{"formula": "a-HfO₂ (6.7 OH/nm²)", "case": "trimethylindium adsorbed on a full inhibitor layer of (dimethylamino)trimethylsilane (bound by SiMe3(NMe2) + H* → SiC3H9* + C2H7N; 2.5 per nm²), 1.19 nm² supercell", "xc": "HSE06-D3(BJ)//r²SCAN+rVV10", "remark": "not checked against measurements; one patch of a glass that a learned potential made", "molecular ΔE_ads (negative for binding) [eV]": -0.83}